| compound | case | theory | remark | common logarithm of the net per-site reaction rate in s⁻¹ at 150 °C, competition from other reactions ignored | common logarithm of the net per-site reaction rate in s⁻¹ at 250 °C, competition from other reactions ignored | common logarithm of the net per-site reaction rate in s⁻¹ at 350 °C, competition from other reactions ignored | common logarithm of the net per-site reaction rate in s⁻¹ at 450 °C, competition from other reactions ignored |
|---|---|---|---|---|---|---|---|
| bare W(110) slab | reaction C2F3O* + H2O → C2HF3O + OH* at a full inhibitor layer of CF3COOH (bound by CF3COOH → C2OF3* + O* + ½ H2; 3.4 per nm²), 1.48 nm² cell, gas at 10 Pa | transition-state theory on r²SCAN+rVV10 | this method missed its lab check on layers' densities and losses; the loss may only thin the layer | -3.8 | -1.8 | -0.5 | 0.4 |
| a-HfO2 with a surface OH coverage of 6.7 per nm² | reaction FC6H4NH2* → FC6H4NH2 at a full inhibitor layer of FC6H4NH2 (bound by FC6H4NH2 + OH* → C6H5NF* + H2O; 3.3 per nm²), 1.19 nm² cell | transition-state theory on r²SCAN+rVV10 | this method missed its lab check on layers' densities and losses; one patch of a glass that a learned potential made; the saddle may be that of another motion | 3.8 | 6.5 | 8.3 | 9.5 |